DFT results

With PBEsol on HSE06 geometries, we obtain for vanadium at an interstitial site in c-Si (charge +1, spin 2, about D2d symmetry, nucleus: Si with 4 Si at 2.35 to 2.36 Å, 6.1 Å from the atom with the most spin, mean of 8 alike) (remark: the ground state is unsure; not a gapped ground state in this method; the isotropic part lacks core polarization) a ²⁹Si a_iso of -2.25 MHz and a ²⁹Si anisotropic HFCC A_aniso (A∥ = A_iso + 2A_aniso) of -0.19 MHz.

Calculations on the complex formed by aluminum at the silicon position and aluminum at the silicon position in alpha-quartz SiO2 (charge -1, spin 1/2, about C1 symmetry, nucleus: Si with 4 O at 1.58 to 1.63 Å, 3.59 Å from the atom with the most spin) with DD-PBE0 on HSE06 geometries (remark: the isotropic part lacks core polarization) yield a ²⁹Si a_iso of 1.62 MHz and a ²⁹Si anisotropic HFCC A_aniso (A∥ = A_iso + 2A_aniso) of -0.36 MHz.

With DD-PBE0 on HSE06 geometries, we obtain for the complex formed by fluorine at an interstitial site and interstitial carbon in 4H-SiC (4H polytype, charge -2, spin 1/2, about Cs symmetry, nucleus: Si with 5 C at 1.90 to 1.93 Å, 1.93 Å from the atom with the most spin) (remark: the isotropic part lacks core polarization) a ²⁹Si a_iso of 44.4 MHz and a ²⁹Si anisotropic HFCC A_aniso (A∥ = A_iso + 2A_aniso) of -3.21 MHz.

With r2SCAN on HSE06 geometries, we obtain for manganese at the silicon position in β-Si3N4 (space group P63/m) (charge +1, spin 1, about Cs symmetry, nucleus: Si with 4 N at 1.72 to 1.77 Å, 3.11 Å from the atom with the most spin, mean of 2 alike) (remark: the isotropic part lacks core polarization) a ²⁹Si a_iso of -6.92 MHz and a ²⁹Si anisotropic HFCC A_aniso (A∥ = A_iso + 2A_aniso) of -1.03 MHz.